formula, space group, experiment, theory, result
AlAsO₄, #63, AlAsO4 (P3121): formation enthalpy = -1431.1 kJ/mol (298.15 K), r²SCAN, ΔEf -2.1 eV/atom
Na₂HgO₂, #139, -, PBE, shear modulus of elasticity 21.9 GPa; elastic modulus (E) 56 GPa
NaLi₃Rh₂Bi₂, #115, -, r²SCAN, mean atomic volume 17 Å³ per atom
Rb₂LiAgCl₆, #139, -, r2SCAN+rVV10, net magnetic moment μ 0.0 μB/atom
FeVSiO₅, #15, -, r2SCAN+U, maximum spin polarization of the current over all directions 0.0 %; largest altermagnetic band splitting 0.00 eV; avg. altermagnetic splitting ΔE_avg 0.000 eV; altermagnetic (AM) stabilisation energy ΔE = min(E_non-AM) − min(EAM) -1.7 meV per magnetic atom
Sc₄Fe₂Si₃B, #8, -, r²SCAN, largest atom-resolved magnetic moment 1.91 Bohr magnetons; spontaneous magnetization 0.01 T; magnitude of the spin polarisation P at the Fermi energy 3 %; FM stabilisation energy against the most favourable competing order -53.2 meV per magnetic atom
Na₆O₂Se, #225, -, HSE06, calculated smallest direct gap 1.84 eV
Ni2FeOF5, P-421m, -, r2SCAN+U, net magnetic moment μ 0.0 μB/atom
Ba₂Ge, #62, -, PBE, ΔEf -0.5 eV/atom
Gd₄Mg₅Ag₇, #215, -, PBE, bulk modulus 57 GPa
KScOCl₂, #123, -, r²SCAN, crystal density 2.63 g/cm³; decomposition energy ΔEd (compound minus competing phases) 241 meV per atom
Li₄ScMgBi₃, #20, -, r2SCAN with spin-orbit coupling, valence-band-edge spin splitting calculated with r²SCAN 3 meV; valence-band-edge Rashba constant calculated with r²SCAN 0.10 eV Å; r2SCAN share of the spin texture along one axis near the VBM 94 %; overall weight of one spin axis in the VB-edge spin texture with the r2SCAN meta-GGA 59 %; r2SCAN spin splitting at the conduction band minimum 4 meV